Simulation summary

When an O atom (of a hydroxyl; neighbours Ga at 1.88 Å (which has 4 O), Ga at 2.02 Å (5 O); H at 0.975 Å; 0.97 Å from the defect) at interstitial H (charge -1; as a hydroxyl; nearest metals Ga at 2.4 Å, Ga at 2.4 Å, In at 3.0 Å, In at 3.0 Å and Zn at 3.3 Å) in amorphous In-Ga-Zn oxide (In:Ga:Zn = 3:1:1) is calculated with r2SCAN ΔSCF (remark: a learned potential made the glass; metals trap two of the electrons, and in HSE06 such forms are almost never as stable as charge +1; includes a lasting rearrangement of the glass; without the cell's charged background, about 0.2 eV higher per unit of positive charge), the O 1s core-level shift (CLS) from the mean O binding energy in the pristine film is 1.18 eV.
We ran ωB97M-V/SMD//B3LYP-D4 on hydrolytic Si-O bond scission of Si(OH)$_{3}$-OPO(OH)$_{2}$ (PSG cluster) in water, assisted by H$_{3}$PO$_{4}$ (3 added explicit waters, c(etchant) = 1 mol/L, along the associative path) (remark: this method missed its lab check) and found that its Gibbs energy of activation at 25 °C taken as the largest increase from the reactants or any preceding minimum is 47.4 kJ/mol and its log10 of the pseudo-first-order Eyring rate constant per bond in s⁻¹ at 25 °C and 1 mol/L etchant is 4.5.
We ran PBEsol on rescaled r2SCAN geometries on a free-standing 1.44 nm thick (110) film of RuSi (space group Pm-3m) (7 atomic layers) (remark: this method missed its lab check on elements' work functions) and found that its work function Φ is 5.04 eV.
We ran DFT-r2SCAN on an In atom (bonded to 5 O; 3.89 Å from the defect) at an O vacancy holding two H (charge 0; as two H on metals; the missing O was bonded to 1 In, 2 Ga and 1 Zn; nearest metals Ga at 1.7 Å, Zn at 1.8 Å, In at 2.2 Å, Ga at 3.1 Å and In at 3.7 Å) in amorphous mixed oxide of indium, gallium and zinc in the atomic proportions 2:1:1 (remark: such values missed their lab check, which had only other elements; a learned potential made the glass) and found that its ¹¹⁵In NQCC (C_Q) is -192 MHz and its EFG asymmetry parameter η is 0.37.
When an O atom (bonded to 1 In and 3 Ga at 1.84 to 2.38 Å) in amorphous oxide of In and Ga in the atomic ratio 1:2 (quenched structure 8, no defects) is calculated with HSE06 on r2SCAN geometries (remark: such values missed their lab check; a learned potential made the glass), the ¹⁷O QCC (C_Q) is 3.28 MHz.
We ran DFT-r2SCAN on an O atom (bonded to 1 Ga and 2 Zn; 2.86 Å from the defect) at an O vacancy holding one H (charge -1; as H on metal; the missing O was bonded to 1 In and 2 Ga; nearest metals Ga at 1.9 Å, Ga at 1.9 Å, Zn at 3.0 Å, Ga at 3.1 Å and Ga at 3.2 Å) in amorphous mixed oxide of indium, gallium and zinc in the atomic proportions 1:2:1 (remark: such values missed their lab check; a learned potential made the glass; it may ionize in a larger cell; metals trap two of the electrons, and in HSE06 such forms are almost never as stable as charge +1; includes a lasting rearrangement of the glass) and found that its ¹⁷O QCC (C_Q) is 5.58 MHz and its EFG asymmetry parameter η is 0.43.
When HCl adsorbate on delta-Ni$_{2}$Si(100) indexed with b < a < c, Ni termination, precovered with PF$_{3}$ at 2.9 nm⁻² (in-plane cell area 1.05 nm²) is calculated with r2SCAN+rVV10//rev-vdW-DF2 (remark: the same calculation in rev-vdW-DF2 missed its lab check on clean surfaces; an adsorbed state may be short-lived), the adsorption energy difference from the bare surface (positive if weaker) is -0.06 eV.
When a Zn atom (with a share of the trapped electrons; neighbours O at 1.97, 1.97 and 2.22 Å; nearest metal Zn at 2.36 Å; 2.2 Å from the defect) at interstitial H (charge -1; as a hydroxyl; nearest metals Zn at 2.2 Å, Zn at 2.5 Å, Zn at 2.6 Å, In at 2.8 Å and In at 2.9 Å) in amorphous oxide of In and Zn in the atomic ratio 1:2 is calculated with LAK on r2SCAN geometries (remark: such values missed their lab check; a learned potential made the glass; it may ionize in a larger cell; metals trap two of the electrons, and in HSE06 such forms are almost never as stable as charge +1), the C_Q (e²qQ/h) of ⁶⁷Zn is 20.7 MHz and the EFG asymmetry parameter η is 0.59.
We ran DFT-r2SCAN on Ni$_{2}$Al$_{3}$ (space group P$\bar{3}$m1) (D5₁₃ lattice, sheared in [$\bar{1}$2$\bar{1}$0] on (10$\bar{1}$1) with the cell free to relax all other stresses) (remark: this method missed its lab check; the indices depend on the axes' setting, which may be turned 180° about c from the usual one) and found that its theoretical shear strength at the first true-stress peak is 17.8 GPa and its normalized ideal shear strength τ$_{max}$/G is 0.184.
We ran optB86b-vdW on r2SCAN geometries on Os$_\text{i}$ diffusion in NbSi$_{2}$ (space group P6$_{2}$22) (remark: not checked against measurements) and found that its migration energy along [001] is 1.78 eV, its 3D migration barrier is 1.89 eV and its highest saddle-point energy along the Os diffusion path relative to bulk Os is 4.82 eV.
We ran DFT-r2SCAN on a Ga atom (bonded to 4 O at 1.82 to 1.89 Å) (the lower in coupling of 2 such) in amorphous mixed oxide of indium, gallium and zinc in the atomic proportions 1:4:1 (quenched structure 6, no defects) (remark: such values missed their lab check; a learned potential made the glass) and found that its ⁷¹Ga quadrupolar coupling constant C_Q is -21.5 MHz and its EFG asymmetry parameter η is 0.62.
When an iridium-on-gallium substitution (IrGa) in wurtzite GaN (charge 0, spin 1, about Cs symmetry, nucleus: Ga with 4 N at 1.94 to 1.96 Å, 3.22 Å from the atom with the most spin, mean of 2 alike) is calculated with DD-PBE0 on HSE06 geometries (remark: the isotropic part lacks core polarization), the Fermi contact term for ⁶⁹Ga is 30.1 MHz and the b(⁶⁹Ga) (axial hf term, A∥ = a + 2b) is 1.79 MHz.